First-principles data

ferric antimonate [Cmmm], uniaxially strained by +2.4% along [010] by LDA+U => net spin moment 0.00 μ_B/atom
PdRuSi [P-62m] by WC => net spin moment 0.09 μ_B/atom
LaYCr2O6 [R3] by PBE0 => net spin moment 0.00 μ_B/atom
IrCrO4 [Cmmm] by SCAN (remark: not the ground state) => net spin moment 0.00 μ_B/atom
ilmenite-type manganese metastannate by MS2 => net spin moment 0.00 μ_B/atom
manganese gallium nitride [Pm-3m], applied [110]–[001] shear of +3.6% by DFT (PBE) => net spin moment 0.59 μ_B/atom
Ca3GdCoO6 [R-3c] by PBE+U => net spin moment 0.64 μ_B/atom
NaFeNb2O6 [P4/mmm], at 5 GPa by DFT (PBE) => net spin moment 0.32 μ_B/atom
brunogeierite (GeFe2O4), ferromagnetically ordered by DFT (r2SCAN) => net spin moment 1.14 μ_B/atom
half-Heusler ErNiSb [F-43m] by DFT (LDA) => net spin moment 0.92 μ_B/atom
VSnS4 [Cmmm] by PW91 => net spin moment 0.18 μ_B/atom
MnFeNi2 [P4/mmm] by WC => net spin moment 1.46 μ_B/atom
BaCo2Cr2O8 [R-3] by DFT (r2SCAN) => net spin moment 0.31 μ_B/atom
Nd2ZnTiO6 [P4/mmm] by revTPSS (remark: doubtful: the cells may be in different spin or electronic states, so their differences needn't come from the stated change) => net spin moment 0.62 μ_B/atom
Sr2PbMnO6 [P-3m1] by mBJ (remark: not the ground state) => net spin moment 0.30 μ_B/atom
PbRuO3 [Pm-3m] by DFT (PBE) => net spin moment 0.29 μ_B/atom
CeRhCd2In3 [P-4m2] by DFT (PBEsol) => net spin moment 0.09 μ_B/atom
LaMnAu2 [P4/mmm] by DFT (PBEsol) => net spin moment 1.03 μ_B/atom
MnCoPtNi [Pmm2], (100) biaxial strain, ε = +0.5% by TPSS => net spin moment 1.55 μ_B/atom
Sr3YVO6 [C2/c] by DFT (r2SCAN) => net spin moment 0.18 μ_B/atom
K2CoSe2O6 [C2/m] by DFT (r2SCAN) => net spin moment 0.00 μ_B/atom
V4Sb2O9 [Pbam] by PBE+U => net spin moment 0.53 μ_B/atom
Ni2Cu2N [P4/mmm] by DFT (PBE) => net spin moment 0.08 μ_B/atom
NbZrCrN3 [P3m1] by DFT (PBE) => net spin moment 0.00 μ_B/atom
AlCo [P4/nmm] by DFT (PBE) => net spin moment 0.55 μ_B/atom
Pb2ZrCrO6 [Pmm2] by PBE+U => net spin moment 0.00 μ_B/atom
KRbMn2F6 [Fm-3m], (001) biaxial strain, ε = +0.75% by DFT (PBE) => net spin moment 0.00 μ_B/atom
Fe4PtNi3 [C2/m], +2% biaxial strain in the (001) plane by vdW-DF-C09 => net spin moment 1.61 μ_B/atom
CrTiCN [Cm], (001) biaxial strain, ε = -1.2% by DFT (PBEsol) => net spin moment 0.00 μ_B/atom
nickel by LAK => net spin moment 0.79 μ_B/atom; vs lab value: saturation moment per atom = 0.605 μB (0 K, absolute saturation)
vanadium(IV) oxide [I41/amd], P = 3 GPa by DFT (PBEsol) => net spin moment 0.33 μ_B/atom
PdFe [P-3m1] by DFT (LDA) => net spin moment 1.54 μ_B/atom; vs lab value: PdFe (disordered fcc, Fm-3m): saturation moment per atom = 1.5 μB (298 K, atomically disordered)